{"formula": "amorphous InGaZnO4 (cooled at 270 K/ps)", "case": "O atom (bonded to 2 Ga and 1 Zn; 3.62 Å from the defect) at an O vacancy holding one H (charge -1; as H on metal; the missing O was bonded to 1 In and 3 Zn; nearest metals In at 1.6 Å, In at 1.8 Å, Zn at 2.0 Å, Zn at 3.6 Å and In at 3.9 Å)", "xc": "LAK on r2SCAN geometries", "remark": "such values missed their lab check; a learned potential made the glass; metals trap two of the electrons, and in HSE06 such forms are almost never as stable as charge +1; includes a lasting rearrangement of the glass", "¹⁷O NMR quadrupolar coupling parameter C_Q [MHz]": 3.56}